{"compound": "zircon-type hafnium silicate", "system": "Pd_i center", "method": "DD-RSH-CAM", "nearest-neighbor Pd-Si distance (charge state -4) [angstrom]": 2.32}
{"compound": "amorphous In-Zn oxide (In:Zn = 1:1)", "system": "O atom (bonded to 4 Zn; 3.41 Å from the defect) at interstitial H (charge -1; as a hydroxyl; nearest metals Zn at 2.4 Å, Zn at 2.5 Å, Zn at 2.6 Å, Zn at 2.8 Å and In at 3.3 Å)", "method": "LAK on r2SCAN geometries", "remark": "such values missed their lab check; a learned potential made the glass; it may ionize in a larger cell; metals trap two of the electrons, and in HSE06 such forms are almost never as stable as charge +1", "¹⁷O quadrupolar coupling constant C_Q [MHz]": 1.94}
{"compound": "amorphous form of Ga2O3", "system": "O atom (bonded to 3 Ga; 3.89 Å from the defect) at an O vacancy holding one H (charge +1; as H on metal; the missing O was bonded to 3 Ga; nearest metals Ga at 2.0 Å, Ga at 2.0 Å, Ga at 2.2 Å, Ga at 3.1 Å and Ga at 3.3 Å)", "method": "r2SCAN meta-GGA", "remark": "such values missed their lab check; a learned potential made the glass", "¹⁷O quadrupolar coupling constant C_Q [MHz]": 6.48, "quadrupole asymmetry parameter η": 0.22}
{"compound": "SiClOCH3* dissociation to SiOCH3* + Cl* over Si-terminated HfSi(210) (lattice constants b < c < a)", "method": "r2SCAN+rVV10//rev-vdW-DF2", "remark": "not checked against measurements", "ΔrE for separately adsorbed species [eV]": -0.22}
{"compound": "In-Lu codoped zincblende AlN with 4.17% and 4.17% of the cations replaced, respectively", "system": "σ = 0, single SQS configuration, Al44In2Lu2N48", "method": "HSE06 on r2SCAN+rVV10 geometries", "remark": "not checked against measurements", "energy relative to the wurtzite phase [meV per formula unit]": 54.8}
{"compound": "CuAl2", "space_group": "I4/mcm", "system": "randomly placed Mo atoms on Al sites, 11.9 per 100 lattice sites, or 18% of the Al sites, atoms at rest, averaged over directions", "method": "PBEsol + Kubo-Greenwood", "remark": "a cell changed shape, which a film might not allow", "residual electrical resistivity [μΩ cm]": 132, "specific residual resistivity of the defects ρ0/c [μΩ cm per % of sites]": 11}
{"compound": "MgO", "space_group": "Fm-3m", "system": "Rh on Mg's site, charge 0, spin 1/2, about D4h symmetry, nucleus: Mg with 6 O at 2.09 to 2.10 Å, 4.22 Å from the atom with the most spin, mean of 4 alike", "method": "HSE06 hybrid DFT", "remark": "the isotropic part lacks core polarization", "smallest-magnitude principal value of the ²⁵Mg hyperfine tensor [MHz]": -0.63, "²⁵Mg HFC principal component Aii (middle in magnitude) [MHz]": -0.64, "²⁵Mg principal hyperfine coupling constant of largest magnitude [MHz]": -0.93}
{"compound": "Si(100)-(2×1) slab with one OH at the same end of every dimer in a row and one H at the opposite end", "system": "Cl atom (bonded to Si of the surface) of reacted PCl3 (split into Cl2P (on Si) and Cl (on Si)), adsorbate coverage of 0.85 per nm²", "method": "HSE06 ΔSCF on r2SCAN+rVV10 geometries", "remark": "its lab check passed, but had no case like this; the surface is metastable, as it has a lower form; other products may be lower", "BE(Cl 2p3/2) relative to E_vac of the surface prior to adsorption (single-line experimental calibration) [eV]": 203.89}
{"compound": "ZrO2 in the polar orthorhombic Pca2_1 structure with N substituted on 3.12% and Cl on 3.12% of the anion sites", "system": "fully relaxed (zero stress), Zr32O60N2Cl2 supercell, single ferroelectric domain, Voigt axes 1 ∥ long lattice vector and 3 ∥ P counted from fluorite", "method": "r2SCAN+rVV10", "clamped-ion piezoelectric coefficient e33 [C m⁻²]": 0.61, "internal-strain part of the piezoelectric stress constant e33 [C m⁻²]": -2.18, "elastic constant C33 without internal-strain relaxation [GPa]": 409}
{"compound": "amorphous In-Ga mixed oxide with a molar In-to-Ga ratio of 1:2", "system": "Ga atom (bonded to 4 O; 3.83 Å from the defect) at an O vacancy (charge 0; the missing O was bonded to 1 In and 2 Ga; nearest metals Ga at 1.7 Å, In at 1.8 Å, Ga at 2.4 Å, Ga at 3.4 Å and Ga at 3.4 Å)", "method": "r2SCAN meta-GGA", "remark": "not checked against measurements; a learned potential made the glass; it may ionize in a larger cell; with the core hole its sign may differ", "initial-state Ga 1s binding energy relative to the average for gallium in the defect-free film [eV]": 0.63, "Ga 1s BE shift (initial state only, same atom, defective minus pristine) [eV]": 0.17}
{"compound": "NbSi2", "space_group": "P6222", "system": "Co migration by the vacancy mechanism, on Si's site, paired with a vacancy of Si", "method": "optB86b-vdW on r2SCAN geometries", "remark": "not checked against measurements", "vacancy–solute binding energy, positive for attraction [eV]": 0.22}
{"compound": "aluminum nitride", "system": "Ir_Al center, charge -1, spin 3/2, about C3v symmetry, nucleus: Ir with 4 N at 2.10 to 2.14 Å, part of the defect and with the most spin", "method": "HSE06 hybrid DFT", "remark": "transition-metal guests' couplings missed their lab check; much of the isotropic part may be the PAW potential's error; the PAW potential made test molecules' isotropic parts too large; the orbital term is left out, and may be large; the isotropic part lacks core polarization; in a test radical the isotropic part was over 25% off the all-electron value", "principal ¹⁹³Ir hyperfine coupling constant (smallest in magnitude) [MHz]": -56.4, "principal ¹⁹³Ir hyperfine coupling constant (second largest in magnitude) [MHz]": -60.5, "principal value of A(¹⁹³Ir) with the largest magnitude [MHz]": -60.5}
{"compound": "Sr and Si co-doped wurtzite AlN (4.17% and 4.17% of cation sites, respectively)", "system": "zero stress, single Al44Sr2Si2N48 SQS, homogeneous polarization switching via the nonpolar h-BN-like phase", "method": "r2SCAN+rVV10", "volume per cation at the transition state [Å3]": 20.14, "ratio of lattice constants c/a at the transition state": 1.281, "calculated electronic band gap (at the transition state) [eV]": 3.40}
{"compound": "Ce-doped antipolar orthorhombic Pbca ZrO2 with 6.25% of the cation sites occupied by Ce", "system": "on a (001) polar-phase template at +3% epitaxial strain, in its own energetically favored orientation, one Zr30Ce2O64 quasirandom configuration", "method": "r2SCAN meta-GGA", "remark": "not checked against measurements", "pseudocubic short-axis length [angstrom]": 4.947, "middle pseudocubic lattice parameter [angstrom]": 5.251, "max(apc, bpc, cpc) [angstrom]": 5.464}
{"compound": "gas-phase oxidative addition of H2S to RhH(CO)3 to form RhH2(SH)(CO)3", "method": "r2SCAN-D4//ωB97X-D3(BJ)", "remark": "the same calculation in ωB97M-V missed its lab check on transition metals' reaction enthalpies; the path may end in a higher isomer of the product", "ΔH of reaction at 298 K [kJ mol⁻¹]": -20.6}
{"compound": "Mo/o-HfO2/Mo stack in short circuit ((001)-oriented Pca2_1 film, (110)-oriented metal)", "system": "8 cation planes thick, bcc Mo strained to fit the film, abrupt single-domain model, polarization counted from cubic fluorite, polarized from bottom to top, with one O moved from the film's outermost layer into the electrode at the top interface, one per 79 Å², neutral cell, planes counted from the interface that the polarization points away from", "method": "r2SCAN+rVV10", "remark": "not checked against measurements", "polar cation–anion offset (out of plane, cation plane no. 2) [angstrom]": 0.27, "polar cation–anion offset (out of plane, cation plane no. 3) [angstrom]": 0.29, "polar cation–anion offset (out of plane, cation plane no. 4) [angstrom]": 0.29, "polar cation–anion offset (out of plane, cation plane no. 5) [angstrom]": 0.29, "polar cation–anion offset (out of plane, cation plane no. 6) [angstrom]": 0.30, "polar cation–anion offset (out of plane, cation plane no. 7) [angstrom]": 0.30}